When Li in an interstitial position in cristobalite-like germanium diselenide in I-42d, No. 122 is calculated with DD-RSH-CAM, the distance from the Li atom to its nearest neighbour, Se (charge +1) is 2.55 Å.
We ran rev-vdW-DF2 on an ordered monolayer of the carboxylic acid C7H5F9O2 (R-COOH → RCOO* + ½ H2, R = 1H,1H,2H,2H-perfluorohexyl) on bare Pt(111) (3.75 molecules per nm², 1 per cell) (remark: this kind of calculation missed its lab check; such tilts were far too large) and found that its tilt of the tails from the surface normal is 36 degrees.
We ran r2SCAN on a Ga atom (bonded to 4 O; 3.62 Å from the defect) at interstitial H (charge -1; as H on metal; nearest metals Ga at 1.6 Å, Ga at 1.6 Å, Ga at 2.9 Å, Ga at 3.0 Å and Ga at 3.3 Å) in amorphous Ga-Zn-O with Ga:Zn = 5:1 (remark: not checked against measurements; a learned potential made the glass; usually not the lowest form at this charge; without the cell's charged background, about 0.2 eV higher per unit of positive charge; with the core hole its sign may differ) and found that its initial-state Ga 1s binding-energy shift (relative to its element's mean in the defect-free film) is 0.10 eV and its initial-state Ga 1s binding-energy shift (relative to the same atom without the defect) is 0.02 eV.
We ran LDA on r2SCAN+rVV10 geometries on a Pca2_1 HfO2(001) ferroelectric capacitor with RuAl(110) top and bottom electrodes in short circuit (8 cation planes thick, CsCl-type RuAl strained to fit the film, abrupt single-domain model, polarization counted from cubic fluorite, polarized from bottom to top, with one O moved from the film's outermost layer into the electrode at the top interface, one per 79 Å², neutral cell) (remark: the same calculation in r2SCAN+rVV10 missed its lab check) and found that its energy to move that O into the electrode is 2.05 eV.
We ran r2SCAN on r2SCAN+rVV10 geometries on one H2 molecule in amorphous La2Si2O7 (at one cell's lowest site, centred 2.55 Å from the nearest atom of the undisturbed glass, closest contact H to O 2.25 Å) (remark: not checked against measurements; a learned potential made the glass) and found that its solution energy (from the free gas, negative if bound) is 0.07 eV.
We ran r2SCAN ΔSCF on r2SCAN+rVV10 geometries on a surface W atom (bonded to H and 10 W; level with the adsorbate-free surface's top heavy atom; one of 7 alike) beside the adsorbed product of the step SiH2* → SiH* + H* (earlier: SiH4 dissociates at its bond to H, then the fragment gives H to the face) on pristine tungsten (110) substrate (surface concentration Γ = 0.88 nm⁻²) (remark: its lab check passed, but had no case like this; the product may have lower forms) and found that its core-level W 4f7/2 binding energy (from the Fermi level, calibrated to one measured line) is 31.21 eV, its core-level W 4f7/2 binding-energy shift (relative to the substrate's own line) is -0.18 eV, its initial-state part of the W 4f7/2 shift (relative to the substrate's own line) is 0.01 eV and its final-state (screening) part of the W 4f7/2 shift (relative to the substrate's own line) is -0.19 eV.
When the band of the rock of CH3 bonded to C (mixed with the twist of CH2 bonded to Al and C; wag of CH2 bonded to Al and C; the lower in wavenumber of 2 such; 4 modes per cell) at the reacting site after the step O-H* + AlEt3 → O-AlEt2* + C2H6 on hydroxylated m-HfO2(-111) with 2.3 terminal and 2.3 bridging OH groups per nm² (simulation cell of 1.3 nm²) is calculated with PBEsol (remark: not checked against measurements; the product may have lower forms), the infrared intensity (per cell, field normal to the surface) is 38 km/mol.
When the reaction Al(acac)Cl2* → AlCl2* + acac* on Al/Cu-terminated θ-CuAl2(101) (acac: acetylacetonate) is calculated with RPBE//rev-vdW-DF2 (remark: DFT didn't follow the whole path; the reactant is unbound in this method, so this means little; the top lies below the separated reactants or products), the activation barrier from the adsorbed reactant is -0.14 eV.
We ran DD-PBE0 on HSE06 geometries on Zn on Ga's site next to Zr on Ga's site in β-Ga2O3 in C2/m (charge +1, spin 1/2, on the Ga site with 4 O at a mean 1.84 Å and the Ga site with 6 O at a mean 2.00 Å, about C1 symmetry, nucleus: Ga with 6 O at 1.92 to 2.06 Å, 2.02 Å from the atom with the most spin) (remark: the isotropic part lacks core polarization) and found that its isotropic ⁶⁹Ga hyperfine coupling a is -48.1 MHz and its axial ⁶⁹Ga hyperfine coupling b (A∥ = a + 2b) is -0.14 MHz.
When a dangling bond on a Ge atom bonded to three O, with Br added, near the interface of GeO2 on Ge(001) (3.6 Å into the a-GeO2 from interface 2) is calculated with HISS (remark: one site in one model; a nearby site is lower; a lower state of another sort isn't counted; the site was built around H, so may be tight; a lower structure may be missing; not checked against measurements), the passivation reaction energy (negative if exothermic) exchanging atoms with Br2 molecules (Fermi level at mid-gap of Ge) is -1.72 eV and the passivation reaction energy (negative if exothermic) from HBr, releasing 1/2 H2 (Fermi level at mid-gap of Ge) is -1.16 eV.
We ran r2SCAN on boundary diffusion of N in fcc Ag along the Σ11 (113)[1-10] symmetric tilt boundary (remark: this method missed its lab check) and found that its segregation energy from its most stable site in bulk Ag (negative if bound) is -0.37 eV.
We ran r2SCAN ΔSCF on an O atom (neighbours Ga at 1.86 Å (which has 4 O), Ga at 1.87 Å (4 O), Ga at 1.88 Å (4 O)) in amorphous Ga-Zn oxide (Ga:Zn = 2:1) (defect-free, quenched sample 8) (remark: not checked against measurements; a learned potential made the glass) and found that its core-level O 1s binding-energy shift (relative to its element's mean in the defect-free film) is 0.75 eV.
When polar Pca2₁ Hf0.25Zr0.75O2 containing Gd on 6.25% of cation sites together with compensating O-site vacancies on 1.56% of O sites (zero external stress, one Zr23Hf7Gd2O63 SQS supercell, one domain, index 1 for the long axis and 3 for the polar axis, pointing along P relative to fluorite) is calculated with r2SCAN (remark: not checked against measurements), the elastic constant C44 is 82 GPa, the elastic constant C55 is 74 GPa and the elastic constant C66 is 109 GPa.
We ran optB88-vdW//rev-vdW-DF2 on the reaction Cu(CF3C(O)CC(CF3)O)(hfac)* → Cu(hfac)* + CF3C(O)CC(CF3)O* on Al/Cu-terminated η2-CuAl(001) (axes b < c < a) (hfac: hexafluoroacetylacetonate) (remark: this method puts whole depositions too far uphill) and found that its reaction energy (each species adsorbed separately) is -0.61 eV.
When the reaction NHNH* → 2 NH* on Rh(100) is calculated with r2SCAN+rVV10//rev-vdW-DF2 (remark: not checked against measurements), the reaction energy (each species adsorbed separately) is -1.18 eV.
When a substitutional Y dopant in cubic diamond (carbon) (N↑ − N↓ equivalent to 0 μB at q = +1 and 1 μB at q = 0) is calculated with r2SCAN + one-dimensional multiphonon theory with HSE06 coupling (remark: the spin is unsure; may be a broken-symmetry spin state; from an extrapolated curve; other routes probably dominate; such values missed their lab check badly, and real capture can be far faster), the direct multiphonon capture cross-section at 300 K (hole capture at charge 0) is 4.8e-21 cm².